Simulation summary

InGaZnO4 (P2/m), N on O's site next to N on O's site, Ga and Zn ordered in rows, charge +3, spin 1/2, on the O site with 2 Ga and 2 Zn at a mean 1.99 Å and the O site with 1 Ga and 3 In at a mean 2.15 Å, about Cs symmetry, nucleus: In with 6 O at 2.10 to 2.40 Å and 1 N at 2.35 Å, 2.35 Å from the atom with the most spin | DD-PBE0 on HSE06 geometries | quadrupole coupling eQVzz/h of ¹¹⁵In: 160 MHz | net spin on the atom (in its Voronoi cell): 0.023 electrons
Al7ScN8 (Cm, no. 8), arsenic in an interstitial position (As_i), alloy with ordered site occupancies | DD-RSH-CAM (remark: a lower state may be missing; this method missed its lab check) | transition level above valence band (+3/+1): 2.60 eV | transition level below conduction band (+3/+1): 3.41 eV | transition level above valence band (+1/0): 2.73 eV | transition level below conduction band (+1/0): 3.28 eV | transition level above valence band (0/-1): 4.09 eV | transition level below conduction band (0/-1): 1.92 eV
clean Ru(0001), reaction Hf(NEtMe)4 → Hf(NEtMe)3* + NEtMe* (Hf(NEtMe)4 = tetrakis(ethylmethylamido)hafnium) at a full inhibitor layer of pyridine (bound by pyridine → pyridine*; 2.5 per nm²), slab cell with a surface area of 1.57 nm² | optB88-vdW//r2SCAN+rVV10 (remark: not checked against measurements; the inhibitors move aside, over an unknown barrier) | reaction energy (from the separated reactants to the adsorbed products): -1.06 eV
amorphous indium gallium zinc oxide with an atomic ratio of In:Ga:Zn = 2:1:1, In atom (neighbours O at 2.14, 2.15, 2.17, 2.17 and 2.41 Å; nearest metal Ga at 3.15 Å; 2.27 Å from the defect) at an O vacancy (charge +1; the missing O was bonded to 3 In and 1 Zn; nearest metals In at 2.1 Å, Zn at 2.2 Å, In at 2.3 Å, In at 2.5 Å and Ga at 3.3 Å) | r²SCAN (remark: a learned potential made the glass; it may ionize in a larger cell; this form is never the stable one in HSE06) | net s spin on the atom (in its PAW sphere): 0.042 electrons | net p spin on the atom (in its PAW sphere): 0.018 electrons | net d spin on the atom (in its PAW sphere): 0.003 electrons
NiSi (Pnma, no. 62), freestanding 1.17 nm (010) film, 7-atomic-layer slab, ordered F adsorption on the top side at a coverage of 3.5 × 10¹⁴ atoms/cm² | PBEsol on rescaled r2SCAN geometries (remark: this method missed its lab check on elements' work functions) | work function (mean of the top and bottom faces): 5.08 eV
a (100) superlattice of anatase TiO2 and HfO2, 1 and 1 cation planes in turn, stress-free, space group P21/m | r2SCAN+rVV10 (remark: not checked against measurements) | share of O in the valence band edge: 0.96 | share of Ti in the conduction band edge: 0.92 | share of O in the conduction band edge: 0.08
O2 adsorbed on α-cristobalite SiO2(101) with 4.9 Si-CH3 per nm², coverage 0.61 per nm², reacted: CH3O2 (with CH3 from the surface, on Si) | ωB97M-V//r2SCAN+rVV10 (remark: not checked against measurements; other products may be lower) | reactive adsorption energy from the gas (negative if exothermic): -1.81 eV
atomic B on the Cu(111) surface, 2.0 B atoms/nm², most stable site | BEEF-vdW on rescaled rev-vdW-DF2 geometries (remark: the same calculation in rev-vdW-DF2 missed its lab check on pure metals) | adsorption energy (B taken from gaseous BH3 minus 3/2 H2, negative if exothermic): 1.28 eV